* K2Ti4O9 in C2/m, -2.4% uniaxial strain along [010]: GGA-PBEsol V/N 13 Å³ per atom